formula, case, theory, remark, quadrupole coupling C_Q of ²H [MHz], field-gradient asymmetry η
amorphous In-Zn-O with In:Zn = 2:1, "H atom (neighbours Zn at 1.65 Å (which has 4 O); nearest O at 2.48 and 2.65 Å; H at 1.49 Å) at two interstitial H from a split H2 (charge 0; as one H on metal and a hydroxyl; the metals nearest to either H are Zn at 1.6 Å, Zn at 2.4 Å, In at 2.5 Å, Zn at 2.6 Å and In at 2.7 Å)", LAK on r²SCAN geometries, "such values missed their lab check, which had only other elements; a learned potential made the glass", 0.044, 0.31